Compound & Space group & System & Functional & Remark & Result \\
\hline
AgCl$_6$KRu & P312, trigonal & neutral interstitial potassium (K$_{i}$), 27-atom cell & hybrid DFT (HSE06) & - & calculated energy gap between occupied and unoccupied states 0.184 eV; total spin moment m$_s$ of the cell 5 μ_B; max. atomic spin moment m$_s$ 1.251 μ_B \\
Ga7N4P3 & Cm & O substituting for N (site 2 of 4), 1 in 12 & r²SCAN+rVV10 & - & calculated energy gap between occupied and unoccupied states 0.000 eV \\
GeO$_4$Sn & I4$_1$md, tetragonal & antimony substitutional on germanium (Sb$_{Ge}$), 25% Sb & WC & - & calculated energy gap between occupied and unoccupied states 0.000 eV \\
Hf$_3$PtSe$_8$ & C2/m, monoclinic & - & rVV10 & - & calculated energy gap between occupied and unoccupied states 0.187 eV \\
GaIn$_3$N$_4$ & P$\bar{4}$m2, tetragonal & - & DFT (r2SCAN) & - & calculated energy gap between occupied and unoccupied states 0.187 eV; calculated largest E$_g$ near the Fermi energy 0.207 eV \\
wurtzite-kesterite copper zinc silicon sulfide & - & bromine substitutional on sulfur (Br$_{S}$) (site 2 of 4), 1 in 16 & vdW-DF2 & - & calculated energy gap between occupied and unoccupied states 0.179 eV \\
Mo3Te4 & R-3 & Bi substituting for Mo, 1 in 12 & vdW-DF2 & - & calculated energy gap between occupied and unoccupied states 0.000 eV \\
MgNbRuAl & F-43m & neutral Ru-on-Al antisite, 32-atom cell & PBEsol+SOC & doubtful: the moment doesn't fit the electron count, so bands are partly filled on this k-mesh & calculated energy gap between occupied and unoccupied states 0.000 eV \\
In6GaNAs6 & Cm & neutral As vacancy (site 3 of 6), 42-atom cell & DFT (LDA) & - & calculated energy gap between occupied and unoccupied states 0.000 eV \\
tantalum arsenide & I4$_1$md, tetragonal & lead substitutional on arsenic (Pb$_{As}$), 1 in 18 & optB88-vdW & - & calculated energy gap between occupied and unoccupied states 0.000 eV \\
In$_3$P$_2$Sb & Cm, monoclinic & tin substitutional on indium (Sn$_{In}$) (site 1 of 6), 1 in 18 & MS0 & - & calculated energy gap between occupied and unoccupied states 0.000 eV \\
Ge$_2$HfO$_7$Sn & C2, monoclinic & neutral fluorine at an interstitial site (F$_{i}$), 33-atom cell & DD-r²SCANH & - & calculated energy gap between occupied and unoccupied states 2.360 eV; total spin moment m$_s$ of the cell 1 μ_B; max. atomic spin moment m$_s$ 0.242 μ_B \\
reidite (zirconium silicate) & - & iridium substitutional on zirconium (Ir$_{Zr}$), 1 in 8 & HSE12s & - & calculated energy gap between occupied and unoccupied states 2.438 eV; total spin moment m$_s$ of the cell 1 μ_B; max. atomic spin moment m$_s$ 0.619 μ_B \\
S$_3$Se$_4$TeZn$_8$ & P3m1, trigonal & indium substitutional on zinc (In$_{Zn}$) (site 2 of 8), 1 in 24 & optB88-vdW & - & calculated energy gap between occupied and unoccupied states 0.000 eV \\
ClSi$_{31}$ & R3m, rhombohedral & - & B3PW91 & doubtful: the moment doesn't fit the electron count, so bands are partly filled on this k-mesh & calculated energy gap between occupied and unoccupied states 0.000 eV; max. atomic spin moment m$_s$ 0.055 μ_B \\
Pb5SnS5Se & P3m1 & Te substituting for Se, 1 in 4 & DFT (PBEsol) & - & calculated energy gap between occupied and unoccupied states 0.078 eV \\
PdSiTi & Pnma, orthorhombic & germanium substitutional on silicon (Ge$_{Si}$), 1 in 8 & DFT (r2SCAN) & - & calculated energy gap between occupied and unoccupied states 0.000 eV \\
AsIn$_5$Sb$_4$ & Cm, monoclinic & neutral indium vacancy (V$_{In}$) (site 2 of 5), 30-atom cell & hybrid DFT (HSE06) & - & calculated energy gap between occupied and unoccupied states 0.000 eV \\
Ca$_9$O$_2$Sn$_3$ & P$\bar{3}$m1, trigonal & neutral oxygen vacancy (V$_{O}$), 28-atom cell & DFT (PBEsol) & - & calculated energy gap between occupied and unoccupied states 0.000 eV \\
Ge$_2$Sb$_4$Se$_3$Te$_5$ & Cm, monoclinic & - & mBEEF & - & calculated energy gap between occupied and unoccupied states 0.160 eV \\
Al$_2$CTa$_3$ & P4$_1$32, cubic & sodium substitutional on aluminum (Na$_{Al}$), 1 in 8 & DFT (LDA) & - & calculated energy gap between occupied and unoccupied states 0.000 eV \\
CuPN2 & I-42d & Pd substituting for Cu, 1 in 16 & DFT (LDA) & - & calculated energy gap between occupied and unoccupied states 0.305 eV \\
GeSi$_5$Sn$_4$ & I$\bar{4}$m2, tetragonal & neutral silicon vacancy (V$_{Si}$) (site 1 of 3), 30-atom cell & r²SCAN+rVV10 & - & calculated energy gap between occupied and unoccupied states 0.000 eV \\
RuSi$_2$Ta$_2$ & C2/m, monoclinic & copper substitutional on ruthenium (Cu$_{Ru}$), 1 in 6 & hybrid DFT (HSE06) & - & calculated energy gap between occupied and unoccupied states 0.000 eV \\
Pt$_4$S$_5$Se$_5$Zr & Cm, monoclinic & bismuth substitutional on selenium (Bi$_{Se}$) (site 2 of 5), 10% Bi & rVV10 & - & calculated energy gap between occupied and unoccupied states 0.000 eV \\
In2AsBi & #115 & - & PBEsol+D3 & - & calculated energy gap between occupied and unoccupied states 0.000 eV \\
HgZn2SSe2 & P3m1 & neutral S-on-Se antisite (next to 1 Hg and 3 Zn), 24-atom cell & vdW-DF3-opt2 & - & calculated energy gap between occupied and unoccupied states 0.000 eV \\
AgCrS$_4$Ti & P2, monoclinic & vanadium substitutional on titanium (site 2 of 2), 1 in 4 & DFT (PBEsol) & - & calculated energy gap between occupied and unoccupied states 0.000 eV \\
Co$_2$Si$_3$W & P$\bar{4}$m2, tetragonal & neutral tungsten vacancy (V$_{W}$), 24-atom cell & hybrid DFT (HSE06) & - & calculated energy gap between occupied and unoccupied states 0.000 eV \\
GaIn$_5$Sb$_6$ & P1, triclinic & neutral antimony vacancy (V$_{Sb}$) (site 3 of 3), 36-atom cell & vdW-DF3-opt1 & - & calculated energy gap between occupied and unoccupied states 0.000 eV \\
MoS$_7$TeW$_3$ & P3m1, trigonal & arsenic substitutional on sulfur (As$_{S}$) (site 2 of 7), 1 in 28 & HSE06+D3(BJ) & - & calculated energy gap between occupied and unoccupied states 0.000 eV \\
AsNa$_2$Tl & P2$_1$/m, monoclinic & - & DFT (LDA) & - & calculated energy gap between occupied and unoccupied states 0.084 eV \\